Simulation summary

1. wurtzite AlN with Gd on 8.33% of the cation sites, stress-free, one quasi-random Al44Gd4N48 cell, single domain: DFT (LDA) (remark: the same calculation in r2SCAN+rVV10 missed its lab check) piezoelectric tensor component d33 8.1 pm/V, piezoelectric tensor component d31 -3.4 pm/V, piezoelectric tensor component d15 -3.8 pm/V, effective piezoelectric coefficient d33,f of a clamped film along c 5.51 pm/V
2. anatase TiO2:Al,H (1 Al replacing Ti, 1 interstitial H, 8-formula-unit cell), lowest arrangement found, stress-free, space group P1: r²SCAN+rVV10 (remark: not checked against measurements) shortest lattice parameter 3.760 angstrom, second-longest unit-cell edge 3.768 angstrom, longest lattice parameter 9.486 angstrom, cell volume per formula unit 33.60 Å³, maximum atomic offset with respect to the ideal structure 0.39 angstrom
3. AlN, Mg-Si pair (Mg_Al–Si_Al), in its lowest form at each charge: hybrid DFT (HSE06) (remark: not checked against measurements) Ω_rel at q = 0 1.0 Å³, slope of the defect formation energy versus biaxial strain in the (001) plane (tensile positive) for charge state 0 -34 meV/%, dE_f/dε for uniaxial stress ∥ [100] (ε > 0 in tension, q = 0, min. over orientations) -22 meV/%, strain derivative of the defect formation energy for uniaxial stress along [100] (tensile strain positive), charge state 0, maximum over defect orientations -7 meV/%
4. surface reaction WCl6(ads) + Al(ads) → WCl5(ads) + AlCl(ads) on W(110): r²SCAN+rVV10//rev-vdW-DF2 (remark: the same calculation in rev-vdW-DF2 missed its lab check; a lower minimum lies just before the saddle; the saddle is mainly another motion than the bond's breaking; further bonds break past the saddle) activation energy relative to the separately adsorbed reactants 0.02 eV
5. beta-Si3N4 [P63/m], vanadium on the Si site, charge -1, 2 unpaired electrons, no free-carrier scattering, averaged over directions: r²SCAN + T-matrix and Boltzmann transport (remark: this method missed its lab check on dopants that give free carriers; the defect's scattering is probably a little low; leaves out scattering by the defect's spin or reorientation; this method makes the pure crystal's conductivity far too high) κL at 300 K with 1 × 10¹⁷ defects/cm³ 204 W m-1 K-1, κ_lat(300 K) at a defect concentration of 1×10¹⁸ cm⁻³ 199 W m-1 K-1, κL at 300 K with 1 × 10¹⁹ defects/cm³ 163 W m-1 K-1, lattice thermal conductivity (LTC) with 1 × 10^20 defects/cm^3 at T = 300 K 84.3 W m-1 K-1, lattice thermal conductivity κL (300 K, 1e21 defects/cm³) 33.1 W m-1 K-1
6. Te-substituted InP (F-43m, 3.7% Te occupancy on the P site, 7.3×10²⁰ cm⁻³), periodic array of neutral dopants, at the undoped r2SCAN+rVV10 lattice, no spin-orbit coupling: HSE06 on r²SCAN geometries (remark: not checked against measurements) folding-corrected band slope dE/dk at the Fermi surface relative to the undoped band's 1.01, unfolded spectral weight at the Fermi level 97 %, Te character of the band at the Fermi surface 1.7 %, host band weight on the substitution site before doping (at the Fermi surface) 1.5 %
7. anatase-phase TiO2 with 2 Ti replaced by In and 2 O replaced by Cl in a cell of 8 formula units, lowest arrangement found, stress-free, space group Cm, the ideal anatase cell's axes a ≤ b: DFT (LDA) (remark: the same calculation in r2SCAN+rVV10 missed its lab check; the anatase cell is probably only metastable) frequency of the soft mode polarized along a 46 cm-1, soft-mode wavenumber along b 62 cm-1, soft phonon frequency for polarization along c 359 cm-1, soft-mode fraction of the ionic dielectric constant along a 0.13, fraction of the b-axis ionic permittivity due to the soft mode 0.21, soft-mode fraction of the ionic dielectric constant along c 0.37
8. N vacancy near the Si3N4/polar-GaN interfaces, 3.3 Å into the GaN from interface 2, the N face, (000-1), of GaN against Si3N4, total charge +2, reaction: H in the N vacancy → the vacancy + H on a nearby anion: r²SCAN + transition-state theory with a kT/h prefactor (remark: one path at one site in one model; a higher saddle may be missing; more than one step, with one saddle converged; not checked against measurements) decadic logarithm of the forward rate constant in 1/s, corrected for zero-point energy, at 125 °C -9.7, decadic logarithm of the forward rate constant in 1/s, corrected for zero-point energy, at 400 °C -0.2, log10 of the ZPE-corrected reverse rate constant in s⁻¹ at 125 °C -14.9, log10 of the ZPE-corrected reverse rate constant in s⁻¹ at 400 °C -3.3
9. clean Si0.75Ge0.25(001)-(2×1), coherently strained to the Si lattice constant (−1.0%), reaction B (adatom) + Si (top layer) → B (top layer) + Si (adatom) (an adatom's exchange into the top layer), 2.36 nm² cell: transition-state theory on rev-vdW-DF2//r²SCAN+rVV10 (remark: not checked against measurements; one random arrangement of the alloy) log10(k/s⁻¹) at 400 °C 6.9, log10(k/s⁻¹) at 600 °C 8.3, log10(k/s⁻¹) at 800 °C 9.3, log10(k/s⁻¹) at 1000 °C 9.9
10. NbC [Fm-3m], Nb migration by the vacancy mechanism, self-diffusion: RPBE on r²SCAN geometries (remark: not checked against measurements; the ideal crystal is unstable in this method; activation energies built on it missed their lab check) migration barrier in all three dimensions 4.83 eV
11. gas-phase reaction SbMe2(OiPr) → SbMe2 + OiPr: PBE0-D3(BJ) (remark: not checked against measurements) BDE at 298 K 282.4 kJ/mol, entropy of reaction at 298 K and 1 bar 177 J/(mol K)
12. O_N substitution in the TiN(001)/amorphous SiO2/TiN(001) sandwich containing 1.7 extra O per nm², 4.2 Å inside the electrode from interface 2, at a site bonded to 6 Ti, 8.6×10¹³ per cm²: LAK (remark: one site in one model; not checked against measurements) formation energy with EF at the electrode Fermi level, relative to O2 and N2 molecules -1.55 eV
13. (0001) facet of LaF3, reaction La* + 3 F* + SiI4(g) → La vacancy + LaF2I(g) + SiFI3(g) at a top La atom (originally bonded to 9 F), 1.33 nm² cell: RPBE//r²SCAN+rVV10 (remark: r2SCAN+rVV10 missed its lab check on which materials etch) net reaction energy per atom removed 2.62 eV
14. reaction Ru(PhEt)* + O* → Ru(cyclo[C(CHCH3)CHCHCHCHCH])* + OH* on Ru(0001), PhEt: ethylbenzene: optB88-vdW//rev-vdW-DF2 (remark: the same calculation in rev-vdW-DF2 missed its lab check; the barrier may be too low, as DFT didn't follow the whole path) activation energy relative to the separately adsorbed reactants 1.42 eV
15. F-doped amorphous Ga-Zn-O (one F_O, Ga:Zn = 1:5), at an O site originally bonded to Zn at 1.90 Å, Zn at 1.95 Å, Zn at 1.99 Å, Zn at 2.06 Å, Fermi level at the conduction band minimum, against ½F2 and ½O2: HISS (remark: a learned potential made the glass; not checked against measurements; one site in one model; includes a lasting rearrangement of the glass) defect formation energy, q = -1 0.19 eV
16. AlAs [F-43m], brittle cleavage parallel to the (110) crystallographic plane, cut between atomic planes 2.01 Å apart, with Al and As outermost on both sides: DFT (r2SCAN) cohesive stress at a rigid separation of 1.05 Å 15.1 GPa, cohesive stress at a rigid separation of 1.4 Å 11.2 GPa, cohesive stress at a rigid separation of 1.9 Å 6.01 GPa, cohesive stress at a rigid separation of 2.6 Å 2.15 GPa, cohesive stress at a rigid separation of 3.6 Å 0.48 GPa